[ωB97X-D3(BJ)] product complex of the vapor-phase ligand redistribution TiBr4 + Ga(CH3)3 → Ti(CH3)Br3 + Ga(CH3)2Br, multiplicity: singlet: Ga–Br distance (bond formed in the reaction) = 2.48 Å, Mayer bond order of the new Ga–Br bond made by the reaction = 0.51